Computed values

We ran PBEsol on L10 NiCu (P4/mmm) and found that its formation energy is 0.05 eV/atom.
When C4GeSi3Zr2 (R3m) is calculated with rev-vdW-DF2, the formation energy is -0.06 eV/atom.